Simulation summary

Within r2SCAN+D3(BJ), a Sb_Te center in PtTe (R-3m) (on 1 of 14 sublattice sites) (remark: doubtful) is found to have a substitution energy E_sub of 0.15 eV.
A Si_Sb center in pyrargyrite Ag3SbS3 (on 1 of 4 sublattice sites) was studied in LDA (remark: doubtful: it includes the strain energy of another functional's geometry), where its substitution energy E_sub equals 0.33 eV.
A Sn_Ga center (site 1 of 3) in In2Ga3AsN4 (P1) (on 1 of 9 sublattice sites) was studied in PET-OMat-S (machine-learned potential), where its substitution energy E_sub equals 1.18 eV.
Within SevenNet-l3i5 (machine-learned potential), Bi substituting for Te (site 3 of 5) in W2Mo2Se3Te5 (Pm) (1 in 10) (remark: doubtful: it includes the strain energy of another functional's geometry) is found to have a substitution energy E_sub of 1.07 eV.
An In_Ti center in cubic SrTiO3 (Pm-3m) (on 1 of 8 sublattice sites) was studied in SevenNet-l3i5 (machine-learned potential), where its substitution energy E_sub equals 6.71 eV.
Within PET-OMat-S (machine-learned potential), an In_Si center in SiGe11 (P3m1) (on 1 of 4 sublattice sites) is found to have a substitution energy E_sub of 0.61 eV.
A Pt_Ir center in A15 Ti3Ir (on 1 of 8 sublattice sites) was studied in LAK (remark: doubtful: it includes the strain energy of another functional's geometry), where its substitution energy E_sub equals -0.18 eV.
An In_Sn center in ilmenite ZnSnO3 (on 1 of 8 sublattice sites) was studied in PET-OMat-S (machine-learned potential), where its substitution energy E_sub equals 1.39 eV.